Calculated properties

compound	system	method	remark	transition level above valence band of orthorhombic Hf0.5Zr0.5O2 (+2/+1) [eV]
missing oxygen atom near the interface of o-Hf₀.₅Zr₀.₅O₂(100) on a-SiO₂	orthorhombic Hf₀.₅Zr₀.₅O₂ side, distance to interface 1 = 1.8 Å	HISS	one site in one model; one charge is only metastable; the defect moves or rebonds away from this site; the same calculation in HSE06 missed its lab check	6.71